Simulation summary

The (001) surface plane of rutile O2V (5.6 Å thick film) was studied in WC, where its magnetization M equals 0.33 μ_B/atom.
Within r²SCAN, a sheet of GeCr2SiSe6 [R3] (2 layers) is found to have a magnetization M of 0.60 μ_B/atom.
Within LDA, GdGaO3 [R3c] is found to have a magnetization M of 1.40 μ_B/atom.
Within GGA-PBE, the (10-10) surface plane of NiAs-type CrTe (3.6 Å thick film) is found to have a magnetization M of 2.00 μ_B/atom.
Within PBE+U, an isolated sheet of MnPtS2Se2 is found to have a magnetization M of 0.50 μ_B/atom.
Within GGA-PBE, a sheet of NiCrO4 is found to have a magnetization M of 0.33 μ_B/atom.
Within GGA-PBE, the (111) surface plane of Ni (8.1 Å thick film) is found to have a magnetization M of 0.66 μ_B/atom.
MnTe2Zn [Pnnm, orthorhombic] was studied in GGA-PBE, where its magnetization M equals 0.82 μ_B/atom.
Co3Pd4 [C2/m] was studied in LDA, where its magnetization M equals 0.96 μ_B/atom.
L12 AlCo3 was studied in GGA-PBE, where its magnetization M equals 0.84 μ_B/atom.
Within GGA-PBEsol, a (100) thin film of Ni5Pd (slab thickness ca. 8 Å, Miller indices {110} in the underlying cubic lattice, Mn substitution at the outermost Ni positions) is found to have a magnetization M of 1.72 μ_B/atom.
The (11-20) surface plane of AlMnNi [P63/mmc, hexagonal] (8.3 Å thick film) was studied in LDA, where its magnetization M equals 1.09 μ_B/atom.